crystal & symmetry & method & conduction-band effective mass [m_0] \\
\hline
orthorhombic Ag2SrGeS4 & I222, orthorhombic & v2-sregTM & 0.26 \\
trigonal SnZrS2Se2 & P-3m1, trigonal & HSE06 & 0.42 \\